{"compound": "molybdenum tungsten oxide (MoW3O12)", "space_group": "Cm", "method": "GGA-PBEsol", "remark": "doubtful: the cell and its end members may not have kept one structure", "energy of mixing from WO3 and MoO3 in the P-421m structure [meV/atom]": 1.478}